Computed values

At the HSE06 on r²SCAN+rVV10 geometries level, layered hexagonal (held flat) BeO with Zn on 16.7% of the cation sites (stress-free, one quasi-random Be40Zn8O48 cell) (remark: not checked against measurements) shows a highest filled level relative to the wurtzite phase's (aligned at the anions) of 0.07 eV and a lowest empty level relative to the wurtzite phase's (aligned at the anions) of -0.70 eV.
According to HSE06 on r²SCAN+rVV10 geometries, NaCl-type AlN with calcium substituting for 6.25% of the cations and charge-balancing vacancies at 2.08% of the nitrogen positions (cell and ions relaxed to zero stress, single Al<sub>45</sub>Ca<sub>3</sub>N<sub>47</sub> SQS cell) (remark: not checked against measurements) has a highest filled level relative to the wurtzite phase's (aligned at the anions) of 0.39 eV and a lowest empty level relative to the wurtzite phase's (aligned at the anions) of 0.02 eV.
According to HSE06 on r²SCAN+rVV10 geometries, zinc blende AlN with Mg on 12.5% of the cation sites and Hf on 12.5% of the cation sites (stress-free, one quasi-random Al36Mg6Hf6N48 cell) (remark: not checked against measurements) has a highest filled level relative to the wurtzite phase's (aligned at the anions) of -0.21 eV and a lowest empty level relative to the wurtzite phase's (aligned at the anions) of -0.30 eV.
According to HSE06 on r²SCAN+rVV10 geometries, cation-deficient rocksalt Zn<sub>0.67</sub>Mg<sub>0.33</sub>O with 4.17% Sn and 4.17% compensating vacancies on the cation sublattice (cell and ions relaxed to zero stress, single Zn<sub>28</sub>Mg<sub>16</sub>Sn<sub>2</sub>O<sub>48</sub> SQS cell) (remark: not checked against measurements) has a highest filled level relative to the wurtzite phase's (aligned at the anions) of 0.12 eV and a lowest empty level relative to the wurtzite phase's (aligned at the anions) of 0.63 eV.
According to HSE06 on r²SCAN+rVV10 geometries, layered hexagonal (held flat) BeO with Zn on 33.3% of the cation sites (stress-free, one quasi-random Be32Zn16O48 cell) (remark: not checked against measurements) has a highest filled level relative to the wurtzite phase's (aligned at the anions) of 0.27 eV and a lowest empty level relative to the wurtzite phase's (aligned at the anions) of -0.26 eV.
According to HSE06 on r²SCAN+rVV10 geometries, Li+Zr co-substituted GaN in the zinc blende structure (cation site fractions: Li 12.5%, Zr 25%) (cell and ions relaxed to zero stress, single Ga<sub>30</sub>Zr<sub>12</sub>Li<sub>6</sub>N<sub>48</sub> SQS cell) (remark: not checked against measurements) has a highest filled level relative to the wurtzite phase's (aligned at the anions) of 0.57 eV and a lowest empty level relative to the wurtzite phase's (aligned at the anions) of -0.23 eV.
According to HSE06 on r²SCAN+rVV10 geometries, Zn+Ge co-substituted GaN in the zinc blende structure (cation site fractions: Zn 16.7%, Ge 16.7%) (cell and ions relaxed to zero stress, single Ga<sub>32</sub>Zn<sub>8</sub>Ge<sub>8</sub>N<sub>48</sub> SQS cell) (remark: not checked against measurements) has a highest filled level relative to the wurtzite phase's (aligned at the anions) of -0.36 eV and a lowest empty level relative to the wurtzite phase's (aligned at the anions) of -0.06 eV.
According to HSE06 on r²SCAN+rVV10 geometries, rock salt ZnO with Na on 4.17% of the cation sites and B on 4.17% of the cation sites (stress-free, one quasi-random Zn44Na2B2O48 cell) (remark: not checked against measurements) has a highest filled level relative to the wurtzite phase's (aligned at the anions) of -0.07 eV and a lowest empty level relative to the wurtzite phase's (aligned at the anions) of 0.22 eV.
At the HSE06 on r²SCAN+rVV10 geometries level, hexagonal AlN (layered, sheets fixed flat) with an average Y cation-site occupancy of 25% and the dopants in successively filled adjacent layers perpendicular to c (unstrained Al<sub>36</sub>Y<sub>12</sub>N<sub>48</sub> supercell) (remark: not checked against measurements) shows a highest filled level relative to the wurtzite phase's (aligned at the anions) of 0.92 eV and a lowest empty level relative to the wurtzite phase's (aligned at the anions) of 0.04 eV.
According to HSE06 on r²SCAN+rVV10 geometries, zb-AlN:Fe with Fe on 16.7% of cation sites (cell and ions relaxed to zero stress, single Al<sub>40</sub>Fe<sub>8</sub>N<sub>48</sub> SQS cell) (remark: not checked against measurements; an electronic state is unsure) has a highest filled level relative to the wurtzite phase's (aligned at the anions) of 0.04 eV and a lowest empty level relative to the wurtzite phase's (aligned at the anions) of -0.46 eV.
At the HSE06 on r²SCAN+rVV10 geometries level, In+La co-substituted AlN in the zinc blende structure (cation site fractions: In 4.17%, La 4.17%) (cell and ions relaxed to zero stress, single Al<sub>44</sub>In<sub>2</sub>La<sub>2</sub>N<sub>48</sub> SQS cell) (remark: not checked against measurements) shows a highest filled level relative to the wurtzite phase's (aligned at the anions) of -0.03 eV and a lowest empty level relative to the wurtzite phase's (aligned at the anions) of -0.40 eV.
At the HSE06 on r²SCAN+rVV10 geometries level, anion-site As-doped (4.17%) layered hexagonal Al<sub>0.67</sub>Sc<sub>0.33</sub>N, constrained flat (cell and ions relaxed to zero stress, single Al<sub>32</sub>Sc<sub>16</sub>N<sub>46</sub>As<sub>2</sub> SQS cell) (remark: not checked against measurements) shows a highest filled level relative to the wurtzite phase's (aligned at the anions) of 0.59 eV and a lowest empty level relative to the wurtzite phase's (aligned at the anions) of -0.27 eV.
According to HSE06 on r²SCAN+rVV10 geometries, Ca+Ti co-substituted Al<sub>0.67</sub>Sc<sub>0.33</sub>N in the zinc blende structure (cation site fractions: Ca 8.33%, Ti 8.33%) (cell and ions relaxed to zero stress, single Al<sub>24</sub>Sc<sub>16</sub>Ti<sub>4</sub>Ca<sub>4</sub>N<sub>48</sub> SQS cell) (remark: not checked against measurements) has a highest filled level relative to the wurtzite phase's (aligned at the anions) of -0.14 eV and a lowest empty level relative to the wurtzite phase's (aligned at the anions) of 0.02 eV.
According to HSE06 on r²SCAN+rVV10 geometries, Sr-Si co-doped h-BN-like AlN (12.5% Sr, 12.5% Si of cation sites), constrained to be planar (cell and ions relaxed to zero stress, single Al<sub>36</sub>Sr<sub>6</sub>Si<sub>6</sub>N<sub>48</sub> SQS cell) (remark: not checked against measurements) has a highest filled level relative to the wurtzite phase's (aligned at the anions) of 0.11 eV and a lowest empty level relative to the wurtzite phase's (aligned at the anions) of 0.10 eV.
According to HSE06 on r²SCAN+rVV10 geometries, rock salt AlN with As on 2.08% of the anion sites (unstrained Al<sub>48</sub>N<sub>47</sub>As supercell) (remark: not checked against measurements) has a highest filled level relative to the wurtzite phase's (aligned at the anions) of 0.28 eV and a lowest empty level relative to the wurtzite phase's (aligned at the anions) of 0.93 eV.
At the HSE06 on r²SCAN+rVV10 geometries level, Be+Zr co-substituted GaN in the zinc blende structure (cation site fractions: Be 25%, Zr 25%) (cell and ions relaxed to zero stress, single Ga<sub>24</sub>Be<sub>12</sub>Zr<sub>12</sub>N<sub>48</sub> SQS cell) (remark: not checked against measurements) shows a highest filled level relative to the wurtzite phase's (aligned at the anions) of -0.29 eV and a lowest empty level relative to the wurtzite phase's (aligned at the anions) of -0.43 eV.
According to HSE06 on r²SCAN+rVV10 geometries, ZnO, layered hexagonal, buckling suppressed by constraint, La dopant on 8.33% and compensating V<sub>cation</sub> on 4.17% of cation sites (cell and ions relaxed to zero stress, single Zn<sub>42</sub>La<sub>4</sub>O<sub>48</sub> SQS cell) (remark: not checked against measurements) has a highest filled level relative to the wurtzite phase's (aligned at the anions) of 0.25 eV and a lowest empty level relative to the wurtzite phase's (aligned at the anions) of -0.04 eV.
According to HSE06 on r²SCAN+rVV10 geometries, zinc blende Al0.75Sc0.25N with Zn on 4.17% of the cation sites and Si on 4.17% of the cation sites (stress-free, one quasi-random Al32Sc12Si2Zn2N48 cell) (remark: not checked against measurements) has a highest filled level relative to the wurtzite phase's (aligned at the anions) of 0.24 eV and a lowest empty level relative to the wurtzite phase's (aligned at the anions) of -0.61 eV.
According to HSE06 on r²SCAN+rVV10 geometries, Li+Al co-substituted ZnO in the zinc blende structure (cation site fractions: Li 25%, Al 25%) (cell and ions relaxed to zero stress, single Zn<sub>24</sub>Li<sub>12</sub>Al<sub>12</sub>O<sub>48</sub> SQS cell) (remark: not checked against measurements) has a highest filled level relative to the wurtzite phase's (aligned at the anions) of -0.22 eV and a lowest empty level relative to the wurtzite phase's (aligned at the anions) of -0.03 eV.
According to HSE06 on r²SCAN+rVV10 geometries, zb-ZnO:Mn with Mn on 8.33% of cation sites (cell and ions relaxed to zero stress, single Zn<sub>44</sub>Mn<sub>4</sub>O<sub>48</sub> SQS cell) (remark: not checked against measurements) has a highest filled level relative to the wurtzite phase's (aligned at the anions) of 0.15 eV and a lowest empty level relative to the wurtzite phase's (aligned at the anions) of -0.11 eV.